{"formula": "GaAlAsBi(11-20)", "sg": "R3m", "case": "8.6 Å thick film", "xc": "PBE", "EA [eV]": 3.93}
{"formula": "ordered InSe0.5S0.5", "sg": "R3m", "case": "atomically thin sheet, 4-layer-thick film", "xc": "r2SCAN+D3(BJ)", "remark": "doubtful", "EA [eV]": 4.51}
{"formula": "ordered In0.75Ga0.25Se0.75S0.25", "sg": "Cm", "case": "atomically thin sheet, 1 monolayer", "xc": "r2SCAN+D4", "remark": "doubtful", "EA [eV]": 4.09}
{"formula": "Al3As2Sb(100)", "sg": "Imm2", "case": "6.2 Å thick film", "xc": "HSE06", "EA [eV]": 4.94}
{"formula": "ordered Mg0.5Cd0.5Te(11-20)", "sg": "P3m1", "case": "4.6 Å thick film", "xc": "r2SCAN", "EA [eV]": 3.01}
{"formula": "Pt2SSe3", "sg": "Pm", "case": "sheet, 2 layers", "xc": "optB88-vdW", "remark": "doubtful", "EA [eV]": 5.16}
{"formula": "GaSe", "case": "As substituting for Se in a sheet, 1 in 18", "xc": "r2SCAN", "EA [eV]": 5.40}
{"formula": "chalcopyrite MgSiP2(110)", "case": "8.1 Å thick film", "xc": "PBE", "EA [eV]": 4.27}
{"formula": "InAl2P3(11-20)", "sg": "P3m1", "case": "7.9 Å thick film", "xc": "PBE+D3", "EA [eV]": 4.31}
{"formula": "Sr2ZrTiO6", "sg": "I4/m", "case": "(100) surface, 8.3 Å film", "xc": "LDA+U", "EA [eV]": 2.75}
{"formula": "SrSnO2", "sg": "P21/m", "case": "(010) surface, 4.4 Å film", "xc": "PBEsol", "EA [eV]": 2.35}
{"formula": "SnGeSi4", "sg": "Cm", "case": "(010) surface, 6.0 Å film, hydrogen-capped", "xc": "WC", "EA [eV]": 3.34}